Calculated properties

At the HSE06 hybrid DFT level, GaAlF4 in P4/mbm shows a calculated electronic band gap of 4.88 eV.
According to r2SCANh, sodium barium niobium sulfide (NaBaNbS₄) in I4̄ has a calculated minimum direct band gap of 2.69 eV and a density of 3.19 g/cm3.
According to HSEsol, FrAcSiS₄ in P2₁2₁2₁ has a ΔE_f of -1.67 eV per atom.
According to r2SCAN meta-GGA, uranium rhenium boride (U₂ReB₆) in Pbam has a net magnetic moment μ of 0.00 μB/atom.
According to HSE06 hybrid DFT, SrInC₆Se₂ in P3 has a calculated electronic band gap of 0.00 eV.
According to r2SCAN+rVV10, Be2ReO5F in P-1 has a shear modulus μ of 27 GPa and a Young's modulus of 65 GPa.
According to HSE06 hybrid DFT, Mo₅Te₇Se₃ in Cm has a calculated electronic band gap of 1.27 eV.
At the r2SCAN meta-GGA level, SrNi₂Ga₃ intermetallic in P6/mmm shows an average volume per atom of 16.7 Å^3/atom.
At the a learned potential, on a structure that the potential relaxed and DFT didn't level, AlVBO₄ in Pnma shows a volume after relaxation with a machine-learning interatomic potential instead of DFT of 8.47 Å^3/atom, a MLIP formation energy (MLIP-relaxed structure, no DFT relaxation) of -2.839 eV per atom and a MLIP energy above competing phases (MLIP-relaxed structure, no DFT relaxation) of 43 meV per atom.
At the HSE06 hybrid DFT level, lead lutetium copper sulfide (PbLuCuS₃) in P2₁/m shows a calculated electronic band gap of 2.30 eV.
According to r2SCAN meta-GGA, barium platinum arsenide (Ba₅PtAs₃) in P6₃/mcm has a ΔE_f of -1.14 eV per atom.
At the r2SCAN+rVV10 level, cesium tetrafluoroaurate in Immm shows a calculated minimum direct band gap of 3.00 eV.
At the DFT (PBE) level, tantalum tungsten rhenium boride (Ta₄WReB₄) in P4/m shows an average volume per atom of 12.2 Å^3/atom.
According to DFT (PBEsol), cobalt nickel copper boride (Co₈Ni₁₂Cu₃B₆) in Fm3̄m has a ΔE_f of -0.17 eV per atom.
According to DFT (PBEsol), europium actinium oxide (EuAcO₃) in Pnma has an energy to promote an f electron to empty band states (Hubbard-I limit) of 7.7 eV.
At the r2SCAN meta-GGA level, tin niobium selenide (SnNb₅Se₈) in C2/m shows a density of 6.87 g/cm3, an energy relative to competing phases of 105 meV per atom, an atomization energy per atom of 4.83 eV per atom and a N(E_F) of 0.37 per eV per atom.
According to r2SCAN meta-GGA, lithium molybdenum iron arsenide (Li₂MoFeAs₂) in P4̄m2 has a density of 5.50 g/cm3, an energy relative to competing phases of 30 meV per atom, an atomization energy per atom of 3.68 eV per atom and a N(E_F) of 0.18 per eV per atom.
According to r2SCAN+U, FeVO₃(OH) in P2₁/c has a largest atomic magnetic moment of 3.89 μ_B, a net magnetization of 0.00 T and an energy of the lowest non-ferromagnetic order relative to the ferromagnetic state of -75 meV per magnetic atom.
According to r2SCAN meta-GGA, iridium boride (Ir₃B₂) in P6₃/mmc has a bulk modulus B of 309 GPa.
At the r2SCAN+U level, barium chromium fluoride (Ba₂CrF₆) in P2₁/c (remark: the magnetic order is undecided) shows a net magnetic moment μ of 0.44 μB/atom.
At the r2SCAN+rVV10 level, NaIn(TeO₃)₂ in Pbca shows a ΔE_f of -1.51 eV per atom.
According to r2SCAN meta-GGA, yttrium manganese iridium silicide (YMn₂Ir₄Si₂) in I4/mmm has an average volume per atom of 15.4 Å^3/atom.
At the HSE06 hybrid DFT level, Na5BiS4 in Immm shows a calculated minimum direct band gap of 2.49 eV.
At the HSE06 hybrid DFT level, Cs₂RbLiSn₄ intermetallic in Cmcm shows a calculated minimum direct band gap of 1.42 eV.